beta-trisilicon tetranitride, substitutional P impurity at the Si site, net spin 1 μB at charge 0 and 0 μB at charge -1, in a metastable form at charge 0
functional: HSE06 hybrid DFT
remark: one charge is never the lowest (negative U); it has rearranged away from the named sites; one vibration describes it poorly; such values missed their lab check
Huang Rhys factor (charge 0, from the geometry of charge -1): 33
effective phonon energy (charge 0, along the 0/-1 configuration coordinate): 67 meV
Huang Rhys factor (charge -1, from the geometry of charge 0): 53
effective phonon energy (charge -1, along the 0/-1 configuration coordinate): 45 meV

monoclinic hafnium dioxide (P2_1/c, No. 14), substitutional Na impurity at the Hf site, net spin 1 μB at charge 0 and 0 μB at charge -1, in a metastable form at charge -1
functional: DD-r2SCAN
remark: one vibration describes it poorly; such values missed their lab check
Huang Rhys factor (charge 0, from the geometry of charge -1): 67
effective phonon energy (charge 0, along the 0/-1 configuration coordinate): 20 meV
Huang Rhys factor (charge -1, from the geometry of charge 0): 50
effective phonon energy (charge -1, along the 0/-1 configuration coordinate): 33 meV
emission width at 0 K (electron capture at charge 0): 0.46 eV

α-quartz SiO2 (P3221), As on Si's site next to interstitial H, net spin 1 μB at charge -1 and 0 μB at charge -2, in a metastable form at charge -1
functional: DD-r2SCAN
remark: one charge is never the lowest (negative U); the pair isn't bound at some charges; one vibration describes it poorly; such values missed their lab check
Huang Rhys factor (charge -1, from the geometry of charge -2): 60
effective phonon energy (charge -1, along the -1/-2 configuration coordinate): 32 meV
Huang Rhys factor (charge -2, from the geometry of charge -1): 87
effective phonon energy (charge -2, along the -1/-2 configuration coordinate): 22 meV
emission width at 0 K (hole capture at charge -2): 0.63 eV

Si (elemental silicon), interstitial Au, net spin 1 μB at charge 0 and 0 μB at charge -1, in a metastable form at charge 0
functional: HSE06 hybrid DFT
remark: one charge is never the lowest (negative U); one vibration describes it poorly; from an extrapolated curve; such values missed their lab check
Huang Rhys factor (charge -1, from the geometry of charge 0): 67